PET-OMat-S (machine-learned potential) gives K2WBr5Cl (space group I4mm, #107) (remark: doubtful: the cell and its end members may not have kept one structure) a mixing enthalpy with respect to Fm-3m K2WCl6 and Fm-3m K2WBr6 of 1.304 meV/atom. DFT-PBEsol gives K2WBrCl5 (space group I4mm, #107) (remark: doubtful: it includes the strain energy of another functional's geometry) a mixing enthalpy with respect to Fm-3m K2WCl6 and Fm-3m K2WBr6 of 3.157 meV/atom. DFT-r2SCAN predicts that K2WBr3Cl3 (space group Fmm2, #42) (remark: doubtful: it includes the strain energy of another functional's geometry) has a mixing enthalpy with respect to Fm-3m K2WCl6 and Fm-3m K2WBr6 of 4.376 meV/atom.